DFT results

crystal; system; theory; remark; result
the reaction Mo(CH2CHCH2)* + O* → Mo(CH2CCH2)* + OH* on Mo(321); -; RPBE//rev-vdW-DF2; this method puts whole depositions too far uphill; reaction energy E_rxn, non-interacting separate adsorbates 0.66 eV
the reaction acac* + N2H4* → Hacac* + NH2NH* on Ru(10-15); Hacac: acetylacetone (enol), acac: acetylacetonate; rev-vdW-DF2; not checked against measurements; reaction energy E_rxn, non-interacting separate adsorbates 0.06 eV
elementary step *NH → *H + *N on Ir(211); -; RPBE//rev-vdW-DF2; not checked against measurements; reaction energy E_rxn, non-interacting separate adsorbates -0.13 eV
a-SiO₂ slab with 4.1 surface OH per nm²; reaction O-H* + Si(NCO)4 → O-Si(NCO)3* + HNCO, 1.45 nm² cell; r2SCAN+rVV10; "not checked against measurements; one patch of a glass that a learned potential made; the slab has a lower form"; "ΔE_rxn (separated reactants → adsorbed products) -1.06 eV; overall reaction energy, separated reactants to separated products -0.47 eV; E_des of the gaseous product 0.59 eV"